First-principles data

With r²SCAN+rVV10, we obtain for FeC₆Ge₂N₆ (P3̄) (remark: doubtful: the cell's symmetry or starting geometry may have kept it from a lower structure) a lattice constant a of 7.202 Å, a lattice constant c of 5.211 Å and a density of 2.534 g/cm³.
With r²SCAN+D3(BJ), we obtain for TaW₃S₅Te₃ (P3m1) (-2.25% equibiaxial strain in (0001)) a lattice constant a of 3.264 Å, a lattice constant c of 26.14 Å, a density of 8.783 g/cm³, a mean distance to the nearest neighbour of 2.491 Å, a shortest distance from Ta to its first shell of neighbours of 2.449 Å and a longest distance from Ta to its first shell of neighbours of 2.456 Å.
With r2SCAN, we obtain for CoPtO₄ (I4₁md) (collinear AFM, moments changing sign from one (001) plane to the next) a lattice constant a of 6.241 Å, a lattice constant c of 6.015 Å, a density of 9.016 g/cm³ and a mean distance to the nearest neighbour of 1.889 Å.
Calculations on A15 V3Pt (Pm-3n) with r2SCAN yield a lattice constant a of 4.783 Å, a density of 10.56 g/cm³ and a mean distance to the nearest neighbour of 2.462 Å. When it is measured, a = 4.808 Å (cubic).